Calculated properties

EAM (force field) predicts that MoFe (Cmme, orthorhombic) (ε_[100] = -1%, uniaxial) has a cell volume per atom of 13.8 Å3/atom.